Simulation summary

amorphous 10:1:1 indium-gallium-zinc oxide, metal with a share of the trapped electrons at interstitial H (charge -1; with two electrons trapped on metals) by HSE06 ΔSCF on r²SCAN geometries (remark: not checked against measurements; a learned potential made the glass; most sites may ionize in a larger cell; some sites aren't minima in HSE06; most sites include a lasting rearrangement of the glass; most sites are probably less stable than at charge +1) → 1-standard-deviation spread of the In 3d XPS chemical shift over the 23 sites at which that atom is indium 0.26 eV
low-density non-crystalline InGaZnO₄ (mass density 5.53 g/cm³), metal with a share of the trapped electrons at an O vacancy holding one H (charge -1; with two electrons trapped on metals) by LAK ΔSCF on r²SCAN geometries (remark: not checked against measurements; a learned potential made the glass; some sites may ionize in a larger cell; some sites aren't minima in HSE06; some sites include a lasting rearrangement of the glass; most sites are probably less stable than at charge +1) → 1-standard-deviation spread of the In 3d XPS chemical shift over the 26 sites at which that atom is indium 0.29 eV, 1-standard-deviation spread of the Zn 2p XPS chemical shift over the 10 sites at which that atom is zinc 0.42 eV
amorphous indium zinc oxide with an atomic In:Zn ratio of 2:1, nearest metal to an H on metal at interstitial H (charge -1) by r²SCAN ΔSCF (remark: not checked against measurements; a learned potential made the glass; some sites aren't minima in HSE06; most sites probably have a lower form) → 1-standard-deviation spread of the In 3d XPS chemical shift over the 4 sites at which that atom is indium 0.18 eV
amorphous In₂O₃ (a-In₂O₃), nearest metal to an H on metal at interstitial H (charge -1) by HSE06 ΔSCF on r²SCAN geometries (remark: not checked against measurements; a learned potential made the glass; some sites include a lasting rearrangement of the glass; most sites probably have a lower form) → 1-standard-deviation spread of the In 3d XPS chemical shift over the 16 sites at which that atom is indium 0.20 eV
amorphous indium gallium oxide with an atomic In:Ga ratio of 3:1, nearest metal to an H on metal at interstitial H (charge -1) by HSE06 ΔSCF on r²SCAN geometries (remark: not checked against measurements; a learned potential made the glass; some sites aren't minima in HSE06; some sites include a lasting rearrangement of the glass; most sites probably have a lower form) → 1-standard-deviation spread of the In 3d XPS chemical shift over the 13 sites at which that atom is indium 0.24 eV
amorphous indium zinc oxide with an atomic In:Zn ratio of 5:1, nearest metal to an H on metal at interstitial H (charge -1) by HSE06 ΔSCF on r²SCAN geometries (remark: not checked against measurements; a learned potential made the glass; some sites include a lasting rearrangement of the glass; most sites probably have a lower form) → 1-standard-deviation spread of the In 3d XPS chemical shift over the 7 sites at which that atom is indium 0.38 eV